| Compound | Space group | Case | Theory | Remark | Result |
|---|---|---|---|---|---|
| Ra2Bi3SbO12 | C2 | - | r2SCAN | doubtful | hole mass (harmonic mean over directions) 4.329 m_e |
| cubic Zn$_2$ZrSc | Fm$\bar{3}$m | (110)-oriented surface, film thickness 9.3 Å | r2SCAN | - | calculated band gap 0.00 eV |
| rhombohedral ordered AlAs$_{0.4}$Sb$_{0.6}$ | R3m | (11$\bar{2}$0)-oriented surface, film thickness 4.2 Å | r2SCAN | - | ionization energy 5.58 eV |
| TaVWSi6 | Fmm2 | (110) surface, 7.9 Å film | rMS-RPBEl | - | calculated band gap 0.00 eV |
| monoclinic VNbHf$_2$N$_4$ | Cm | (010)-oriented surface, film thickness 4.7 Å | r²SCAN+D3(BJ) | - | work function 3.55 eV |
| orthorhombic Zr$_3$As$_2$ | Pnma | (100)-oriented surface, film thickness 10.5 Å | PBEsol | - | surface energy 1.71 J/m2 |
| cubic ZnBe$_3$Te$_4$ | P$\bar{4}$3m | Sb$_\text{Te}$ defect, substituted fraction x = 1/32 | OFR2 | doubtful: it includes the strain energy of another functional's geometry | substitution energy 1.76 eV |
| orthorhombic GaCd$_2$LiSe$_2$S$_2$ | Fmm2 | - | PBEsol | - | hole mass (harmonic mean over directions) 0.384 m_e; shear modulus (Hill average) 17.39 GPa; Young's modulus (Hill average) 46.55 GPa; highest zone-centre vibration of the computed cell 343.9 cm⁻¹; energy of mixing from LiCd2GaS4 and LiCd2GaSe4 in the I-42m structure 4.594 meV/atom; Poisson's ratio (Hill average) 0.339 |
| Ca2Ru3O8 | C2/m | (110) surface, 5.0 Å film | PBEsol | - | work function 4.12 eV |
| monoclinic Nb$_2$Ta$_4$HfC$_7$ | C2/m | neutral V$_\text{C}$ defect (next to 2 Hf, 1 Nb and 3 Ta), 28-atom cell, chemical potentials of the pure elements | LDA | doubtful: it includes the strain energy of another functional's geometry | formation energy 0.99 eV |
| hexagonal CdBaOS | P6$_3$mc | - | HISS | - | calculated smallest direct gap 3.541 eV; hole mass (harmonic mean over directions) 0.575 m_e |
| monoclinic W$_3$TaS$_5$Se$_3$ | Cm | neutral Se$_\text{W}$ defect (site 2 of 3), calculated in a cell of 24 atoms | vdW-DF-cx | - | density of states within about 0.4 eV of the Fermi level 0.185 states/eV per atom |